Calculated properties

Compound, Space group, Case, Method, Mean energy to give off all its Rb as a solid [eV per Rb atom], Relative mass loss Δm/m_0 for full Rb removal [%]
Rb3Lu2Sc7Te12, C2/m, species: Rb, r2SCAN+rVV10, 1.27, 10.5